Calculated properties

crystal; space group; system; theory; remark; result
CsLiMnTe2; #119; (001) in-plane biaxial strain of -1.6%; SevenNet-0 (machine-learned potential); not the ground state; "strain energy 1.585 meV per atom; ⟨σ_∥⟩ (tension positive) -0.447 GPa"
Ba2V3O9; P21; +0.75% uniaxial strain along [001]; PET-OMat-S (machine-learned potential); -; "strain energy 0.287 meV per atom; uniaxial stress (tension positive) 0.771 GPa"
Hf2Zr2S3Se5; P3m1; +3% biaxial strain in the (0001) plane, other dimensions held; r²SCAN+D3(BJ); -; "strain energy 20.24 meV per atom; ⟨σ_∥⟩ (tension positive) 4.183 GPa"
SnTiO3; P21/m; +2.4% biaxial strain in the (010) plane, other dimensions held; rVV10; -; "strain energy 4.836 meV per atom; ⟨σ_∥⟩ (tension positive) 1.905 GPa"
C2Mg; #136; (001) in-plane biaxial strain of +0.5%; DFT (r2SCAN); -; "strain energy 0.444 meV per atom; ⟨σ_∥⟩ (tension positive) 1.101 GPa"
ordered W0.75Mo0.25Se2; #187; (0001) in-plane biaxial strain of -1.2%; GFN1-xTB (tight binding); doubtful: it relaxed to a cell whose proportions differ from the given one's by over 8%; "strain energy 3.304 meV per atom; ⟨σ_∥⟩ (tension positive) -2.365 GPa"
β-BeO; -; +4.5% uniaxial deformation along [100]; r²SCAN+D3(BJ); -; "strain energy 12.65 meV per atom; uniaxial stress (tension positive) 13.03 GPa"
rhombohedral Bi2Se3; #166; +1.2% uniaxial deformation along [11-20]; DFT-LDA; -; "strain energy 0.816 meV per atom; uniaxial stress (tension positive) 0.803 GPa"
AgS4Sn2Y; #10; under uniaxial strain of +2% in the [001] direction, other dimensions fixed; PET-OMat-S (machine-learned potential); -; "strain energy 3.135 meV per atom; uniaxial stress (tension positive) 2.132 GPa"
GeNa2PbSe4; #8; (010) in-plane biaxial strain of +2.25%; SevenNet-l3i5 (machine-learned potential); -; "strain energy 1.433 meV per atom; ⟨σ_∥⟩ (tension positive) 0.341 GPa"
CdAs2; I4122; +0.8% uniaxial strain along [001]; DFT (PBEsol); -; "strain energy 0.294 meV per atom; uniaxial stress (tension positive) 0.480 GPa"
delafossite AgAlO2; #166; (0001)-plane biaxial strain: +1%, cell clamped out of plane; DFT (r2SCAN); -; "strain energy 2.505 meV per atom; ⟨σ_∥⟩ (tension positive) 3.919 GPa"